With r2SCAN, we obtain for a Cu_Pd^{0} center in Cu2PdLa5 (space group Fmmm) (32-atom cell) a mean density of states in a window of roughly ±0.4 eV centred on EF of 1.173 states/eV per atom.
Calculations on a V_Cr^{0} center in GaCr4AuS8 (space group F-43m) (28-atom cell) with PBEsol (remark: not the ground state) yield a mean density of states in a window of roughly ±0.4 eV centred on EF of 0.329 states/eV per atom, a spin polarization around the Fermi energy of 72.91 %, a total spin moment per cell of 17.94 Bohr magnetons and a largest on-site spin moment of 2.681 Bohr magnetons.